DFT results

Task: estimate the HSE06 on r2SCAN geometries result for an O atom (bonded to 2 In and 1 Zn at 1.86 to 2.06 Å) in low-density amorphous structure of InGaZnO4 at 5.24 grams per cubic centimetre (pristine structure from quench run 1) (remark: such values missed their lab check; a learned potential made the glass).
Answer: ¹⁷O quadrupole coupling C_Q (eQV_zz/h) 3.16 MHz